Relaxed structures from a DFT study of the Ga vacancy at the Ga core of the Lomer edge dislocation in GaP (F-43m)

They can include metastable forms and reference structures, such as a clean host or a free molecule. Learned potentials proposed many of the starting structures, and made any amorphous part.

The defect in the dipole's cell (Ga279P280, charge +1), relaxed in r2SCAN:
559
Lattice="19.1433 -19.3605 -1.9294 19.1434 19.3605 1.9258 0 0 15.4207" pbc="T T T"
P 10.249 -5.067 -0.053
Ga 19.163 -17.297 0
P 17.361 -15.862 -0.001
P 21.177 -15.915 -0.001
Ga 19.652 -11.764 -0.003
Ga 23.491 -11.804 -0.003
Ga 15.906 -11.661 -0.001
Ga 12.147 -11.498 -0.001
P 25.493 -10.462 -0.004
P 21.593 -10.388 -0.003
P 17.816 -10.326 -0.004
P 10.21 -10.24 -0.002
P 14.076 -10.249 -0.001
Ga 8.339 -6.357 -0.026
Ga 12.123 -6.385 -0.009
Ga 15.867 -6.286 -0.013
Ga 19.605 -6.228 0.001
Ga 23.458 -6.212 -0.003
Ga 27.384 -6.134 -0.004
Ga 31.324 -6.137 -0.004
P 6.462 -5.02 0.011
P 13.948 -4.988 -0.015
P 17.674 -4.848 0.004
P 21.478 -4.83 -0.002
P 25.362 -4.775 -0.003
P 33.346 -4.779 -0.003
P 29.355 -4.663 -0.003
Ga 11.466 -1.218 0.008
Ga 5.316 -0.781 0.012
Ga 15.116 -0.803 0.001
Ga 1.459 -0.713 0.002
Ga 18.961 -0.719 -0.002
Ga 22.84 -0.671 -0.002
Ga 35.865 -0.67 -0.003
Ga 26.788 -0.575 -0.002
Ga 31.918 -0.575 -0.003
Ga 9.044 -1.118 0.059
P 18.782 -18.645 1.926
Ga 17.578 -14.499 1.927
Ga 21.389 -14.546 1.926
P 23.401 -13.199 1.925
P 19.537 -13.131 1.926
P 15.832 -12.983 1.929
Ga 14.066 -8.95 1.922
Ga 17.819 -8.985 1.922
Ga 21.602 -9 1.926
Ga 25.488 -9.03 1.924
Ga 10.211 -8.947 1.924
P 8.295 -7.66 1.907
P 12.139 -7.679 1.919
P 15.943 -7.607 1.917
P 19.696 -7.593 1.927
P 23.536 -7.617 1.924
P 27.423 -7.573 1.924
Ga 10.217 -3.869 1.929
Ga 6.577 -3.7 1.934
Ga 13.851 -3.715 1.933
Ga 17.482 -3.487 1.927
Ga 21.298 -3.455 1.925
Ga 25.232 -3.376 1.924
Ga 33.476 -3.379 1.924
Ga 29.354 -3.229 1.924
P 8.457 -2.418 1.932
P 4.91 -2.125 1.931
P 15.512 -2.134 1.929
P 19.298 -2.067 1.926
P 23.154 -2.034 1.925
P 35.554 -2.035 1.924
P 27.158 -1.929 1.925
P 31.55 -1.93 1.925
Ga 7.854 1.847 1.937
Ga 12.554 1.837 1.929
Ga 3.878 2.02 1.931
Ga 16.54 2.005 1.924
Ga 20.399 2.06 1.925
Ga 24.181 2.122 1.926
Ga 34.524 2.123 1.925
Ga 27.703 2.58 1.926
Ga 31.001 2.579 1.926
P 10.203 2.978 1.927
P 5.982 3.335 1.928
P 14.429 3.317 1.924
P 18.38 3.436 1.924
P 22.2 3.498 1.926
P 25.761 3.778 1.927
P 32.943 3.778 1.926
P 29.352 4.127 1.927
Ga 8.268 7.41 1.924
Ga 12.145 7.397 1.919
Ga 16.052 7.522 1.909
Ga 19.902 7.581 1.921
Ga 23.657 7.7 1.924
Ga 27.417 7.863 1.924
P 10.21 8.869 1.923
P 14.063 8.884 1.92
P 17.954 8.948 1.917
P 21.737 9.023 1.923
P 25.489 9.116 1.923
Ga 23.684 13.05 1.927
Ga 16.104 13.139 1.925
Ga 19.956 13.127 1.927
P 18.085 14.526 1.926
P 21.895 14.515 1.929
P 11.977 -2.431 1.951
Ga 15.104 -0.792 3.85
P 13 0.518 3.847
Ga 14.266 4.71 3.849
Ga 25.51 10.421 3.843
Ga 19.163 -17.297 3.853
P 17.361 -15.862 3.853
P 21.177 -15.914 3.853
Ga 19.648 -11.761 3.854
Ga 23.491 -11.804 3.852
Ga 15.901 -11.655 3.855
Ga 12.145 -11.491 3.856
P 25.493 -10.462 3.852
P 21.593 -10.389 3.852
P 17.812 -10.321 3.855
P 10.209 -10.231 3.857
P 14.071 -10.238 3.856
Ga 8.302 -6.401 3.857
Ga 12.124 -6.404 3.857
Ga 15.881 -6.308 3.856
Ga 19.604 -6.224 3.853
Ga 23.458 -6.213 3.852
Ga 27.384 -6.134 3.852
Ga 31.324 -6.137 3.851
P 10.213 -5.148 3.859
P 6.462 -5.015 3.856
P 13.965 -5.024 3.857
P 17.669 -4.844 3.852
P 21.479 -4.83 3.852
P 25.363 -4.775 3.852
P 33.346 -4.779 3.852
P 29.355 -4.663 3.852
Ga 9.001 -1.175 3.857
Ga 11.422 -1.168 3.857
Ga 5.316 -0.781 3.855
Ga 1.46 -0.713 3.855
Ga 18.96 -0.716 3.852
Ga 22.841 -0.67 3.852
Ga 35.866 -0.67 3.852
Ga 26.788 -0.575 3.852
Ga 31.918 -0.575 3.852
P 7.42 0.518 3.854
P 3.511 0.67 3.855
P 16.907 0.662 3.851
P 20.781 0.714 3.852
P 24.664 0.788 3.853
P 34.043 0.788 3.852
P 28.232 1.298 3.853
P 30.473 1.297 3.853
Ga 10.204 4.451 3.851
Ga 6.146 4.721 3.854
Ga 18.169 4.801 3.852
Ga 21.986 4.861 3.854
Ga 25.665 5.102 3.854
Ga 33.04 5.101 3.854
Ga 29.353 5.375 3.854
P 8.245 5.966 3.853
P 12.167 5.957 3.851
P 16.155 6.145 3.851
P 20.02 6.219 3.853
P 23.731 6.381 3.856
P 27.422 6.585 3.855
P 31.283 6.584 3.855
Ga 10.211 10.314 3.853
Ga 14.072 10.316 3.852
Ga 17.949 10.336 3.853
Ga 21.734 10.361 3.853
P 16.024 11.732 3.853
P 23.613 11.739 3.855
P 12.143 11.783 3.853
P 19.859 11.754 3.853
Ga 18.265 15.903 3.854
Ga 22.083 15.875 3.855
P 20.267 17.295 3.854
P 18.782 -18.645 5.78
Ga 17.577 -14.5 5.78
Ga 21.388 -14.545 5.779
P 23.401 -13.2 5.779
P 19.536 -13.131 5.781
P 15.832 -12.984 5.781
Ga 17.819 -8.985 5.788
Ga 21.602 -9.001 5.779
Ga 25.487 -9.03 5.78
Ga 10.212 -8.946 5.789
Ga 14.065 -8.949 5.79
P 8.298 -7.656 5.81
P 12.139 -7.677 5.795
P 15.942 -7.606 5.795
P 19.696 -7.594 5.779
P 23.535 -7.617 5.78
P 27.421 -7.571 5.78
Ga 10.219 -3.867 5.788
Ga 6.577 -3.699 5.779
Ga 13.851 -3.713 5.779
Ga 17.482 -3.487 5.777
Ga 21.298 -3.456 5.78
Ga 25.232 -3.376 5.779
Ga 33.476 -3.378 5.779
Ga 29.354 -3.229 5.779
P 8.458 -2.418 5.781
P 11.978 -2.427 5.767
P 4.911 -2.125 5.78
P 15.513 -2.133 5.772
P 19.298 -2.067 5.779
P 23.154 -2.034 5.78
P 35.554 -2.035 5.779
P 27.158 -1.929 5.78
P 31.55 -1.93 5.779
Ga 7.854 1.848 5.77
Ga 12.556 1.842 5.761
Ga 3.878 2.02 5.779
Ga 16.54 2.007 5.777
Ga 20.399 2.059 5.78
Ga 24.181 2.122 5.781
Ga 34.524 2.123 5.779
Ga 27.703 2.58 5.78
Ga 31.001 2.579 5.781
P 10.203 2.979 5.775
P 5.982 3.336 5.779
P 14.431 3.32 5.775
P 18.381 3.436 5.78
P 22.2 3.497 5.781
P 25.761 3.778 5.781
P 32.943 3.778 5.78
P 29.352 4.127 5.781
Ga 8.268 7.41 5.781
Ga 12.145 7.397 5.784
Ga 16.054 7.523 5.793
Ga 19.904 7.581 5.784
Ga 23.667 7.713 5.782
Ga 27.418 7.869 5.782
P 10.21 8.869 5.783
P 14.064 8.884 5.784
P 17.956 8.948 5.788
P 21.739 9.024 5.783
P 25.5 9.136 5.783
Ga 16.104 13.139 5.781
Ga 19.957 13.128 5.78
Ga 23.686 13.057 5.781
P 18.084 14.526 5.781
P 21.893 14.516 5.781
Ga 19.162 -17.298 7.707
P 17.361 -15.862 7.708
P 21.177 -15.914 7.707
Ga 19.652 -11.764 7.71
Ga 23.491 -11.805 7.707
Ga 15.906 -11.662 7.71
Ga 12.146 -11.498 7.711
P 25.493 -10.463 7.707
P 21.593 -10.389 7.708
P 17.816 -10.327 7.713
P 10.21 -10.241 7.714
P 14.076 -10.25 7.712
Ga 12.123 -6.382 7.723
Ga 8.344 -6.35 7.743
Ga 15.865 -6.283 7.725
Ga 19.606 -6.229 7.704
Ga 23.458 -6.212 7.707
Ga 27.383 -6.133 7.707
Ga 31.323 -6.135 7.707
P 6.464 -5.017 7.702
P 13.946 -4.982 7.731
P 17.675 -4.848 7.699
P 21.478 -4.83 7.707
P 25.362 -4.774 7.707
P 33.346 -4.778 7.707
P 29.354 -4.662 7.707
Ga 11.463 -1.201 7.702
Ga 9.042 -1.116 7.654
Ga 5.315 -0.781 7.699
Ga 15.118 -0.801 7.697
Ga 1.459 -0.713 7.708
Ga 18.962 -0.719 7.706
Ga 22.841 -0.671 7.707
Ga 35.865 -0.671 7.706
Ga 26.788 -0.575 7.707
Ga 31.918 -0.575 7.707
P 7.416 0.526 7.697
P 13.018 0.512 7.667
P 3.512 0.671 7.708
P 16.911 0.662 7.703
P 20.781 0.713 7.707
P 24.663 0.788 7.708
P 34.043 0.788 7.706
P 28.232 1.298 7.708
P 30.472 1.297 7.708
Ga 10.201 4.437 7.707
Ga 14.232 4.644 7.736
Ga 6.145 4.721 7.706
Ga 18.157 4.791 7.714
Ga 21.98 4.858 7.708
Ga 25.662 5.101 7.708
Ga 33.04 5.101 7.708
Ga 29.351 5.374 7.708
P 12.161 5.942 7.715
P 8.245 5.961 7.709
P 16.126 6.109 7.727
P 20.01 6.212 7.712
P 23.727 6.379 7.707
P 27.42 6.583 7.708
P 31.282 6.583 7.707
Ga 10.209 10.317 7.709
Ga 14.071 10.319 7.711
Ga 17.954 10.345 7.711
Ga 21.737 10.364 7.71
Ga 25.513 10.424 7.722
P 16.025 11.735 7.71
P 23.615 11.741 7.709
P 12.142 11.786 7.709
P 19.863 11.76 7.709
Ga 18.266 15.903 7.708
Ga 22.084 15.876 7.707
P 20.267 17.295 7.708
P 10.255 -5.056 7.776
P 18.777 -18.643 9.636
Ga 17.579 -14.502 9.636
Ga 21.391 -14.548 9.636
P 23.402 -13.202 9.635
P 19.538 -13.134 9.636
P 15.833 -12.987 9.637
Ga 10.217 -8.951 9.642
Ga 14.071 -8.956 9.638
Ga 17.82 -8.983 9.639
Ga 21.602 -9 9.635
Ga 25.487 -9.03 9.634
P 8.29 -7.677 9.643
P 12.147 -7.686 9.641
P 15.943 -7.606 9.645
P 19.696 -7.592 9.635
P 23.535 -7.616 9.635
P 27.421 -7.571 9.634
Ga 6.558 -3.727 9.628
Ga 13.799 -3.63 9.643
Ga 17.499 -3.506 9.626
Ga 21.3 -3.456 9.635
Ga 25.232 -3.375 9.635
Ga 33.476 -3.378 9.634
Ga 29.354 -3.228 9.635
P 8.467 -2.432 9.562
P 15.548 -2.151 9.613
P 4.915 -2.126 9.628
P 19.3 -2.069 9.633
P 23.154 -2.033 9.635
P 35.555 -2.034 9.634
P 27.158 -1.928 9.635
P 31.55 -1.929 9.635
Ga 7.874 1.869 9.593
Ga 3.88 2.023 9.628
Ga 16.517 1.981 9.641
Ga 20.389 2.055 9.635
Ga 24.176 2.121 9.635
Ga 34.524 2.123 9.634
Ga 27.7 2.579 9.635
Ga 31 2.579 9.636
P 10.189 2.951 9.634
P 5.985 3.336 9.634
P 18.361 3.42 9.64
P 22.192 3.494 9.636
P 25.757 3.777 9.635
P 32.942 3.777 9.635
P 29.35 4.126 9.635
Ga 8.267 7.41 9.635
Ga 12.14 7.394 9.64
Ga 16.054 7.525 9.64
Ga 19.901 7.582 9.637
Ga 23.656 7.7 9.637
Ga 27.417 7.862 9.638
P 10.208 8.869 9.637
P 14.061 8.883 9.638
P 17.955 8.951 9.638
P 21.737 9.023 9.637
P 25.489 9.115 9.639
Ga 16.104 13.141 9.636
Ga 19.959 13.13 9.636
Ga 23.686 13.052 9.637
P 18.086 14.527 9.636
P 21.897 14.517 9.634
Ga 10.328 -3.744 9.74
Ga 12.504 1.627 9.683
P 14.367 3.212 9.678
P 12.02 -2.165 9.766
P 12.772 0.001 11.537
Ga 19.162 -17.298 11.565
P 17.361 -15.863 11.564
P 21.177 -15.915 11.564
Ga 19.653 -11.765 11.564
Ga 23.491 -11.805 11.563
Ga 15.906 -11.662 11.565
Ga 12.148 -11.5 11.565
P 25.493 -10.463 11.562
P 21.593 -10.389 11.562
P 17.817 -10.327 11.564
P 10.21 -10.245 11.566
P 14.076 -10.25 11.565
Ga 8.315 -6.386 11.566
Ga 12.153 -6.394 11.566
Ga 15.859 -6.276 11.565
Ga 19.604 -6.227 11.563
Ga 23.458 -6.212 11.562
Ga 27.383 -6.133 11.562
Ga 31.323 -6.135 11.561
P 10.241 -5.128 11.569
P 6.466 -5.013 11.566
P 13.95 -4.963 11.567
P 17.674 -4.846 11.563
P 21.478 -4.831 11.563
P 25.362 -4.774 11.562
P 33.346 -4.777 11.562
P 29.354 -4.662 11.562
Ga 8.438 -1.389 11.571
Ga 15.082 -0.893 11.558
Ga 5.246 -0.799 11.566
Ga 1.447 -0.717 11.566
Ga 18.934 -0.729 11.562
Ga 22.83 -0.672 11.563
Ga 35.862 -0.671 11.562
Ga 26.784 -0.575 11.563
Ga 31.917 -0.575 11.562
P 7.39 0.604 11.565
P 16.848 0.629 11.561
P 3.491 0.688 11.565
P 20.758 0.707 11.562
P 24.654 0.787 11.563
P 34.041 0.788 11.562
P 28.229 1.298 11.563
P 30.469 1.297 11.563
Ga 10.188 4.427 11.562
Ga 6.147 4.719 11.564
Ga 14.241 4.655 11.562
Ga 18.156 4.791 11.562
Ga 21.977 4.855 11.563
Ga 25.66 5.098 11.563
Ga 33.041 5.098 11.563
Ga 29.351 5.372 11.564
P 12.156 5.935 11.562
P 8.244 5.961 11.563
P 16.13 6.115 11.562
P 20.009 6.211 11.563
P 23.723 6.373 11.563
P 27.419 6.579 11.564
P 31.283 6.579 11.564
Ga 10.208 10.317 11.563
Ga 14.07 10.32 11.563
Ga 17.953 10.346 11.563
Ga 21.734 10.363 11.564
Ga 25.503 10.411 11.565
P 16.024 11.735 11.563
P 23.614 11.74 11.565
P 12.141 11.786 11.563
P 19.863 11.761 11.563
Ga 18.266 15.902 11.563
Ga 22.081 15.87 11.561
P 20.269 17.295 11.562
Ga 10.325 -3.759 13.409
P 12.011 -2.188 13.372
Ga 12.494 1.616 13.424
P 14.362 3.205 13.441
P 18.782 -18.645 13.492
Ga 17.579 -14.502 13.492
Ga 21.39 -14.547 13.492
P 23.401 -13.2 13.491
P 19.538 -13.133 13.491
P 15.833 -12.987 13.493
Ga 10.217 -8.951 13.49
Ga 14.071 -8.956 13.493
Ga 17.82 -8.984 13.489
Ga 21.602 -9 13.49
Ga 25.487 -9.03 13.489
P 8.29 -7.677 13.489
P 12.147 -7.686 13.491
P 15.943 -7.606 13.485
P 19.696 -7.592 13.491
P 23.535 -7.616 13.49
P 27.421 -7.571 13.489
Ga 6.556 -3.729 13.506
Ga 13.794 -3.636 13.496
Ga 17.496 -3.504 13.498
Ga 21.299 -3.456 13.49
Ga 25.232 -3.375 13.49
Ga 33.476 -3.378 13.49
Ga 29.354 -3.229 13.49
P 15.541 -2.153 13.507
P 4.913 -2.127 13.503
P 19.299 -2.069 13.491
P 23.154 -2.033 13.49
P 35.554 -2.035 13.49
P 27.158 -1.928 13.49
P 31.55 -1.929 13.49
Ga 7.872 1.869 13.537
Ga 3.88 2.023 13.503
Ga 16.515 1.98 13.481
Ga 20.387 2.053 13.489
Ga 24.175 2.12 13.491
Ga 34.524 2.122 13.49
Ga 27.7 2.578 13.491
Ga 31 2.578 13.491
P 10.186 2.949 13.488
P 5.984 3.336 13.495
P 18.359 3.418 13.485
P 22.19 3.492 13.49
P 25.756 3.776 13.491
P 32.942 3.776 13.491
P 29.35 4.125 13.491
Ga 8.267 7.409 13.491
Ga 12.14 7.393 13.485
Ga 16.053 7.525 13.485
Ga 19.9 7.581 13.489
Ga 23.656 7.7 13.49
Ga 27.416 7.861 13.491
P 10.208 8.869 13.489
P 14.061 8.883 13.488
P 17.955 8.95 13.488
P 21.737 9.022 13.49
P 25.489 9.116 13.491
Ga 16.104 13.141 13.491
Ga 19.958 13.13 13.491
Ga 23.684 13.053 13.492
P 18.086 14.528 13.491
P 21.897 14.518 13.491
P 8.466 -2.438 13.576
P 7.417 0.524 15.432
P 13.013 0.503 15.442
P 3.512 0.67 15.423
P 16.91 0.66 15.42
P 20.78 0.713 15.418
P 24.663 0.788 15.419
P 34.043 0.788 15.418
P 28.231 1.298 15.419
P 30.472 1.297 15.419
Ga 10.201 4.435 15.416
Ga 14.229 4.64 15.384
Ga 6.145 4.721 15.423
Ga 18.156 4.79 15.41
Ga 21.977 4.854 15.417
Ga 25.66 5.098 15.418
Ga 33.041 5.098 15.419
Ga 29.351 5.372 15.419
P 12.16 5.941 15.409
P 8.245 5.96 15.417
P 16.124 6.107 15.396
P 20.009 6.211 15.414
P 23.724 6.373 15.418
P 27.419 6.579 15.419
P 31.283 6.579 15.419
Ga 10.209 10.317 15.417
Ga 14.071 10.319 15.415
Ga 17.953 10.345 15.415
Ga 21.735 10.362 15.417
Ga 25.503 10.411 15.418
P 16.024 11.735 15.417
P 23.614 11.74 15.418
P 12.142 11.786 15.418
P 19.863 11.76 15.417
Ga 18.265 15.902 15.42
Ga 22.079 15.869 15.423
P 20.268 17.295 15.421
